The Al knock-on in cubic AlSb in F$\bar{4}$3m (bonded to 4 Sb, 144-atom cell at 0 K, kicked along [1 1 0.17], 28° from pointing at a bonded neighbour, on a line that passes 0.5 Å from the Al atom 4.3 Å ahead, one trajectory after a recoil of 15.7 eV) was studied in r2SCAN molecular dynamics, where its distance of the struck atom from its site (at 36 fs) equals 2.57 Å, its distance of the struck atom from its site (at 53.74 fs) equals 3.65 Å, its distance of the struck atom from its site (at 81.68 fs) equals 4.36 Å, its distance of the struck atom from its site (at 122.09 fs) equals 5.45 Å, its distance of the struck atom from its site (at 182.39 fs) equals 5.64 Å and its distance of the struck atom from its site (at 273.4 fs) equals 5.69 Å.
The Se knock-on in WSe$_2$ (2H polytype, bonded to 3 W, 150-atom cell at 0 K, at r2SCAN+rVV10's lattice, kicked along [-1 0.24 0.76 0.03], 38° from pointing at a bonded neighbour, on a line that passes 1.0 Å from the Se atom 3.1 Å ahead, one trajectory after a recoil of 27.1 eV) was studied in r2SCAN molecular dynamics, where its distance of the struck atom from its site (at 697.46 fs) equals 5.95 Å and its distance of the struck atom from its site (at 1042.46 fs) equals 7.03 Å.